First-principles data

Ba<sub>2</sub>SnSTe<sub>2</sub>Se [Immm]
functional: GGA-PBEsol
calculated band gap: 0.00 eV

Al<sub>2</sub>GaP<sub>2</sub>As [Immm], pressurized to 10 GPa
functional: HSE06 hybrid DFT
calculated band gap: 0.00 eV

Rh-Pt-In-Sn compound Rh<sub>2</sub>Pt<sub>4</sub>In<sub>7</sub>Sn [Pm], under uniaxial strain of +1.6% in the [100] direction
functional: HSE06 hybrid DFT
calculated band gap: 0.00 eV

ScInSe3 [R3m]
functional: HSEsol
calculated band gap: 1.73 eV

CrCu5 [C2/m]
functional: mTASK
calculated band gap: 0.00 eV

Hg<sub>2</sub>CdTe<sub>3</sub> (mercury cadmium telluride) [P-3m1], lattice fixed to that of Hg<sub>2</sub>ZnTe<sub>3</sub>
functional: HISS
calculated band gap: 0.00 eV

Pt-Ti compound PtTi [P4/mmm]
functional: r2SCAN meta-GGA
calculated band gap: 0.00 eV

PbSrSc<sub>4</sub>O<sub>8</sub> (lead strontium scandium oxide) [P-31m]
functional: DSH
calculated band gap: 5.50 eV

C<sub>14</sub>Cl<sub>8</sub>S<sub>2</sub> [P2<sub>1</sub>/c]
functional: B3PW91
remark: doubtful: differences from other cells or methods may come from unequal k-meshes, smearings or other settings
calculated band gap: 3.41 eV

Sc-Co-Zn compound Sc<sub>3</sub>Co<sub>2</sub>Zn [P4/mmm]
functional: PBEsol+SOC
calculated band gap: 0.00 eV

PuB<sub>12</sub> (plutonium boride) [Fm-3m], under uniaxial strain of +2% in the [001] direction
functional: GGA-PBEsol
calculated band gap: 0.00 eV

Y4N2STeSe [P-1], P-1 ordering, 60% unlike pairs
functional: M06-SX
calculated band gap: 2.36 eV

As<sub>4</sub>Te<sub>3</sub> [R-3m], lattice fixed to that of As<sub>4</sub>Se<sub>3</sub>
functional: DFT-LDA
remark: doubtful: it relaxed to a cell whose proportions differ from the given one's by over 8%
calculated band gap: 0.00 eV

Pt7Cu [Fm-3m], -2% uniaxial strain along [111]
functional: HSE06 hybrid DFT
calculated band gap: 0.00 eV

Y<sub>3</sub>Au<sub>4</sub>As<sub>4</sub> (yttrium gold arsenide) [Immm]
functional: HISS
calculated band gap: 0.00 eV

AlB<sub>3</sub>As<sub>4</sub> [R3m], under uniaxial strain of +2% in the [1-100] direction
functional: AM05
remark: doubtful: the gap is so narrow that the bands may be crossed or inverted
calculated band gap: 0.09 eV

LiBa<sub>2</sub>PtO<sub>6</sub> (lithium barium platinum oxide) [P4/mmm], P4/mmm ordered phase, 67% dissimilar pairs
functional: GGA-PBEsol
calculated band gap: 0.00 eV

Zn<sub>2</sub>Ge<sub>3</sub>O<sub>8</sub> [C2/m]
functional: DD-RSH-CAM
calculated band gap: 5.81 eV

InGa<sub>3</sub>Al<sub>2</sub>N<sub>6</sub> (indium gallium aluminum nitride) [C222], (001) plane strained biaxially by -3%
functional: GW (G0W0 from PBEsol)
calculated band gap: 3.05 eV

ZrSe3 [P21/m], +0.75% shear strain between [010] and [100]
functional: HSE06+D3
calculated band gap: 1.11 eV
experiment: unstrained ZrSe3 (ZrSe3 type, P21/m): optical gap = 1.2 eV (optical absorption)

V3Ni [Pm-3n]
functional: mBEEF
calculated band gap: 0.00 eV
experiment: band gap = 0 eV (A15, a metal, no gap)

Nb-Co-Al compound NbCoAl<sub>5</sub> [P4/mmm]
functional: r2SCAN meta-GGA
calculated band gap: 0.00 eV

Pd-Ag-Zn-Hg compound Pd<sub>4</sub>Ag<sub>2</sub>ZnHg [P4/mmm]
functional: HSE06 hybrid DFT
calculated band gap: 0.00 eV

TiCo<sub>2</sub>CuAlGa [Amm2]
functional: revTPSS
calculated band gap: 0.00 eV

Nb7Cu [I4/mmm]
functional: GGA-PBEsol
calculated band gap: 0.00 eV

NbRe<sub>2</sub>Se<sub>2</sub>Te<sub>4</sub> [P3m1]
functional: PBEsol+SOC
calculated band gap: 0.00 eV

pyrochlore Lu<sub>2</sub>V<sub>2</sub>O<sub>7</sub>, pressurized to 4 GPa
functional: PBEsol+DMFT
calculated band gap: 0.74 eV

Ca-Ni-In compound Ca<sub>3</sub>Ni<sub>8</sub>In [R3m], pressurized to 5 GPa
functional: SG4
calculated band gap: 0.00 eV

U<sub>2</sub>RuC<sub>2</sub> (uranium ruthenium carbide) [I4/mmm]
functional: MGGAC
calculated band gap: 0.00 eV

ScCu<sub>2</sub>O<sub>4</sub> (scandium copper oxide) [I4<sub>1</sub>/a], lattice fixed to that of GdCu<sub>2</sub>O<sub>4</sub>
functional: r2SCAN meta-GGA
calculated band gap: 0.00 eV

Ni-Fe compound Ni<sub>3</sub>Fe [I4/mmm], lattice fixed to that of Ni<sub>3</sub>Sn
functional: HSE06 hybrid DFT
calculated band gap: 0.00 eV

La-Y-Pd-Pt compound La<sub>2</sub>Y<sub>3</sub>PdPt [P-1]
functional: r2SCAN meta-GGA
calculated band gap: 0.00 eV